First-principles data

According to AM05, PbB2Se4 in I422, #97 has an enthalpy of formation of -0.23 eV per atom.
According to rVV10, C2H4N2NiSe4 in P21/c has an enthalpy of formation of 0.01 eV per atom.
At the MS-PBEl level, Pt2ZrSe6 in P-31m, #162 (remark: doubtful: it includes the strain energy of another functional's geometry) shows an enthalpy of formation of -0.62 eV per atom.
At the DFT-PBEsol level, Ga3PAs2 in I-4m2, #119 shows an enthalpy of formation of -0.34 eV per atom.
According to DFT-PBEsol, CuK5Sb2 in R-3m, #166 has an enthalpy of formation of -0.35 eV per atom.
At the OFR2 level, Pt2SrBaSi2 in P-6m2, #187 (remark: doubtful: it includes the strain energy of another functional's geometry) shows an enthalpy of formation of -0.87 eV per atom.
According to r2SCAN+rVV10, Au2ScYSi2 in P3m1, #156 (remark: doubtful: it includes the strain energy of another functional's geometry) has an enthalpy of formation of -0.87 eV per atom.
At the vdW-DF2 level, GaFeSc2C in P4/mmm, #123 shows an enthalpy of formation of -0.51 eV per atom.